Simulation summary

WC gives Ca2Mg3Pd (space group R-3m) an elastic constant C33 of 81.65 GPa, an elastic constant C44 of 24.19 GPa and a Poisson's ratio from the Hill-averaged bulk and shear moduli of 0.279.

TASK predicts that the C_P defect (3-fold site) in AlB2N2P (space group P3m1) (12.5% C substitution) (remark: doubtful: the k-mesh, or the interpolation on it, may be too coarse) has a density of states N(E) averaged over approximately E_F ± 0.4 eV of 0.075 states/eV per atom.

SevenNet-l3i5 (machine-learned potential) predicts that CGe2Si3Sn2 (space group Pm) has a Hill shear modulus of 24.44 GPa, a Young's modulus E in the Hill approximation of 65.40 GPa, a maximum phonon frequency at Γ (simulation cell) of 732.4 cm^-1, a ΔH_mix relative to Ge4Si3C (R3m) and Sn4Si3C (R3m) of 32.40 meV atom⁻¹, a Poisson's ratio from the Hill-averaged bulk and shear moduli of 0.338 and a longitudinal sound speed in the polycrystalline material of 4.699 km s⁻¹.

DFT-PBEsol predicts that C substituting for O (site 3 of 4) in SrLaTi2O6 (space group Pmn21) (1 in 24) has a density of states N(E) averaged over approximately E_F ± 0.4 eV of 0.207 states/eV per atom.

DFT-PBEsol predicts that NiTi2Zn5 (space group I4/mmm) has a density of states N(E) averaged over approximately E_F ± 0.4 eV of 0.638 states/eV per atom.

DFT-PBEsol predicts that a (101)-oriented surface of AlFe4Hf5 (space group P4/mmm) (12.2 Å thick) (remark: doubtful) has a spin polarization around the Fermi energy of -1.93 %.

rVV10 predicts that Ti2WMoTe8 (space group Pmm2) has a density of states N(E) averaged over approximately E_F ± 0.4 eV of 0.758 states/eV per atom.

DFT-PBEsol gives a (010)-oriented surface of Cd3S2Se (space group Cc) (3.6 Å thick) an ionization potential of 5.69 eV.